Within hybrid DFT (HSE06), a neutral missing La atom in MgLaRu (space group P31m) (27-atom host supercell) is found to have a density of states N(E) averaged over approximately EF ± 0.4 eV of 0.405 states/eV per atom.
Au₅In₈Sb₂ (space group Cm) was studied in DFT (PBEsol), where its density of states N(E) averaged over approximately EF ± 0.4 eV equals 0.342 states/eV per atom.
A neutral F vacancy (site 2 of 3) in AgCu4F8 (space group C2/m) (26-atom cell) was studied in DFT (PBEsol), where its density of states N(E) averaged over approximately EF ± 0.4 eV equals 0.374 states/eV per atom, its near-EF spin polarization equals -90.64 %, its cell spin magnetic moment equals 5 μ_B and its largest atomic spin magnetic moment equals 0.553 μ_B.
Ti₅Te₄ (space group I4/m) was studied in r2SCAN+rVV10, where its density of states N(E) averaged over approximately EF ± 0.4 eV equals 0.819 states/eV per atom.
Cd substituting for In in MAX-phase Zr₂InN (substitution level 1/8) was studied in hybrid DFT (HSE06), where its density of states N(E) averaged over approximately EF ± 0.4 eV equals 0.328 states/eV per atom.
Al substituting for In in Mg₃In₂Sn₃ (space group P-1) (substitution level 1/8) was studied in DFT (PBEsol), where its density of states N(E) averaged over approximately EF ± 0.4 eV equals 0.415 states/eV per atom.
I substituting for Te (5-fold site) in Sc₄Te₄Se (space group C2/m) (substitution level 1/12) was studied in r2SCAN+SOC, where its density of states N(E) averaged over approximately EF ± 0.4 eV equals 0.476 states/eV per atom.
Within DFT (PBEsol), Cd substituting for Ga (site 1 of 2) in Cu₁₁Ga₃ (space group Pm) (substitution level 1/6) is found to have a density of states N(E) averaged over approximately EF ± 0.4 eV of 0.296 states/eV per atom.